SevenNet-l3i5 (machine-learned potential) gives the (010) surface plane of In2SbBi (P2_1/m, No. 11) (film 4.8 angstroms in thickness) a specific surface energy of 0.29 J/m2.
DFT (PBE) gives the (11-20) surface of HfTiC2 (R-3m) (4.8 Å film) a specific surface energy of 3.57 J/m2.
WC gives the (111) surface plane of bcc Fe (film 7.2 angstroms in thickness) (remark: doubtful: it includes the strain energy of another functional's geometry) a specific surface energy of 3.20 J/m2. Experiment gives Fe (δ, Im-3m) a mean surface energy of 2.22 J/m² (high temperature, near melting point).
MACE-MPA-0 (machine-learned potential) gives the (0001) surface of akimotoite (MgSiO3) (R-3) (9.2 Å film) a specific surface energy of 1.01 J/m2.
DFT (PBEsol) predicts that the (110) surface of B2 NiAl (Pm-3m) (8.2 Å film) (remark: doubtful: it includes the strain energy of another functional's geometry) has a specific surface energy of 1.83 J/m2.
DFT (PBEsol) gives the (100) surface plane of InB2P3 (Imm2, No. 44) (film 6.8 angstroms in thickness) a specific surface energy of 0.93 J/m2.
PET-OMat-S (machine-learned potential) predicts that the (010) surface plane of PdBa2O3 (Immm, No. 71) (film 8.3 angstroms in thickness) has a specific surface energy of 0.79 J/m2.
SevenNet-0 (machine-learned potential) predicts that the (11-20) surface plane of AlB2 (P6/mmm, No. 191) (film 10.5 angstroms in thickness) has a specific surface energy of 1.43 J/m2.
SevenNet-0+D3(BJ) (machine-learned potential) gives the (110) surface plane of stishovite (SiO2) (film 11.8 angstroms in thickness) a specific surface energy of 1.61 J/m2. Experiment gives SiO2 (phase not stated) a mean surface energy of 0.2577 J/m² (powder, filler surface in air, sum of dispersion and polar components, gravimetric wetting measurement).
revPBE+D3(BJ) gives the (100) surface of K2HgO2 (I4/mmm) (5.8 Å film) (remark: doubtful: it includes the strain energy of another functional's geometry) a specific surface energy of 0.73 J/m2.
PET-OMat-S (machine-learned potential) gives the (100) surface of ZrTiSi2 (Pmn21) (5.6 Å film) a specific surface energy of 1.79 J/m2.
PET-MAD-S 1.6 (machine-learned potential) gives the (110) surface plane of Heusler Pd2LiGe (film 8.5 angstroms in thickness) a specific surface energy of 0.90 J/m2.
DFT (r2SCAN) gives the (10-10) surface plane of wurtzite MgTe (film 16.0 angstroms in thickness) (remark: doubtful: it includes the strain energy of another functional's geometry) a specific surface energy of 0.35 J/m2.
DFT (PBE) gives the (100) surface plane of ordered Sc0.5In0.5N (C2/m, No. 12) (film 20.6 angstroms in thickness) (remark: doubtful: it includes the strain energy of another functional's geometry) a specific surface energy of 0.79 J/m2.
PBE+D3 predicts that the (11-20) surface plane of ordered Mg0.5Zn0.5O (P3m1, No. 156) (film 8.2 angstroms in thickness) (remark: doubtful: it includes the strain energy of another functional's geometry) has a specific surface energy of 1.57 J/m2.
WC gives the (100) surface plane of Si5C (Imm2, No. 44) (film 7.1 angstroms in thickness) (remark: doubtful: it includes the strain energy of another functional's geometry) a specific surface energy of 1.48 J/m2.
DFT (PBEsol) predicts that the (110) surface plane of zinc-blende AlP (film 15.5 angstroms in thickness) has a specific surface energy of 0.99 J/m2.
DFT (PBE) gives the (100) surface of In2SeS (Pmn21) (4.1 Å film) a specific surface energy of 0.18 J/m2.
MACE-MPA-0 (machine-learned potential) predicts that the (110) surface plane of Cr3Te (Fm-3m, No. 225) (film 6.3 angstroms in thickness) has a specific surface energy of 0.95 J/m2.
DFT (PBE) predicts that the (100) surface of LaAgAl3 (I4mm) (8.7 Å film) has a specific surface energy of 1.12 J/m2.
DFT (PBEsol) gives the (110) surface plane of monoclinic In2Ge2O7 (film 15.7 angstroms in thickness) a specific surface energy of 0.96 J/m2.
PET-OMat-S (machine-learned potential) predicts that the (110) surface plane of chalcopyrite GaAgTe2 (film 8.9 angstroms in thickness) has a specific surface energy of 0.22 J/m2.
DFT (PBE) gives the (101) surface of Li2PdH4 (I4/mmm) (3.7 Å film) a specific surface energy of 0.19 J/m2.
DFT (PBE) predicts that the (100) surface plane of Al2ZnNi (P2_1/m, No. 11) (film 18.6 angstroms in thickness) has a specific surface energy of 1.13 J/m2.